Computed values

When an O vacancy near the a-HfO<sub>2</sub>/monolayer-WSe<sub>2</sub> interface (2.0 Å into the amorphous HfO2 from interface 1) is calculated with r2SCAN+rVV10 (remark: one site in one model; shallow levels aren't counted; the defect moves or rebonds away from this site; includes a wider rearrangement of the stack; a lower structure may be missing), the stable charge state q for all Fermi levels in the gap of the WSe<sub>2</sub> monolayer is 2 e.